{"formula": "BaLaSr2Zn", "sg": "Cmcm", "xc": "vdW-DF3-opt1", "mean density of states in a window of roughly ±0.4 eV centred on E_F [states/eV per atom]": 1.304}
{"formula": "Cu2Al3", "sg": "P-3m1", "xc": "TASK", "mean density of states in a window of roughly ±0.4 eV centred on E_F [states/eV per atom]": 0.197}
{"formula": "YNi2Zn3", "sg": "P6/mmm", "case": "neutral Y vacancy, 36-atom cell", "xc": "PBEsol", "mean density of states in a window of roughly ±0.4 eV centred on E_F [states/eV per atom]": 0.581}
{"formula": "PtIn2", "sg": "Fm-3m", "case": "Hg substituting for In, 1 in 16", "xc": "HSE06", "mean density of states in a window of roughly ±0.4 eV centred on E_F [states/eV per atom]": 0.354}
{"formula": "BaYCu2Ge2", "sg": "P-3m1", "case": "neutral Ge vacancy defect (Vac_Ge), 24-atom supercell", "xc": "optB88-vdW", "mean density of states in a window of roughly ±0.4 eV centred on E_F [states/eV per atom]": 0.426}
{"formula": "V4In2CN", "sg": "P-3m1", "case": "O substituting for C, 1 in 4", "xc": "r²SCAN", "mean density of states in a window of roughly ±0.4 eV centred on E_F [states/eV per atom]": 0.788}
{"formula": "SrLaAg10", "sg": "Pmmm", "case": "Pd dopant on an Ag site (Pd_Ag) (site 2 of 5), sublattice concentration 1/20", "xc": "r²SCAN", "mean density of states in a window of roughly ±0.4 eV centred on E_F [states/eV per atom]": 0.462}
{"formula": "SnGe6Si", "sg": "Cm", "xc": "r²SCAN", "mean density of states in a window of roughly ±0.4 eV centred on E_F [states/eV per atom]": 0.034}
{"formula": "ZnNbF6", "sg": "P312", "xc": "TM", "mean density of states in a window of roughly ±0.4 eV centred on E_F [states/eV per atom]": 0.964}
{"formula": "D022 tantalum trialuminide", "case": "Zr dopant on a Ta site (Zr_Ta), 20% Zr substitution", "xc": "LDA", "mean density of states in a window of roughly ±0.4 eV centred on E_F [states/eV per atom]": 0.221}
{"formula": "Ca6Ag16N", "sg": "Im-3m", "case": "Hf substituting for Ca, 1 in 12", "xc": "PBEsol", "mean density of states in a window of roughly ±0.4 eV centred on E_F [states/eV per atom]": 0.408}
{"formula": "MoVS2Se2", "sg": "Pm", "case": "neutral S-on-Mo antisite (S_Mo) (next to 4 S and 2 Se), 24-atom supercell", "xc": "HSE06+D3(BJ)", "mean density of states in a window of roughly ±0.4 eV centred on E_F [states/eV per atom]": 0.166, "spin polarization near the Fermi level [%]": -3.15, "net μ_spin per cell [μB]": 4.032, "maximum local spin moment [μB]": 1.167}